First-principles data

orthorhombic Be7SiN6 (space group Pmn2_1) | r2SCAN, of the electrons alone, at long wavelengths | refractive index: 2.092 | birefringence: 0.108
monoclinic BaEr2Si3O10 (space group P2_1/m) | r2SCAN, of the electrons alone, at long wavelengths | refractive index: 1.747 | birefringence: 0.026
CdIn2SiP4 (space group I-42m) | r2SCAN, of the electrons alone, at long wavelengths | refractive index: 3.102 | birefringence: 0.020
trigonal Li3BiBr6 (space group P31m) | r2SCAN, of the electrons alone | refractive index: 1.835 | birefringence: 0.006
Na2BeCl4 (space group Pna21) | r2SCAN, of the electrons alone, at long wavelengths | refractive index: 1.545 | birefringence: 0.011
NaLiS2 (space group P63/mmc) | r2SCAN, of the electrons alone | refractive index: 1.975
orthorhombic Ac2TiGe2O9 (space group I222) | r2SCAN, of the electrons alone, at long wavelengths | refractive index: 2.036 | birefringence: 0.055
Mg2TaN3 (space group C2/m) | r2SCAN, of the electrons alone, at long wavelengths | refractive index: 2.703 | birefringence: 0.362
monoclinic tantalum oxyphosphate (space group Cc) | r2SCAN, of the electrons alone, at long wavelengths | refractive index: 1.918 | birefringence: 0.281
orthorhombic CaAlSiO4(OH) (space group P2_12_12_1) | r2SCAN, of the electrons alone, at long wavelengths | refractive index: 1.730 | birefringence: 0.022
Cs2Te3 (space group Cmc21) | r2SCAN, of the electrons alone, at long wavelengths | refractive index: 2.538 | birefringence: 0.989
orthorhombic NdAgTi2O6 (space group Cmcm) | r2SCAN, of the electrons alone, at long wavelengths | refractive index: 2.574 | birefringence: 0.082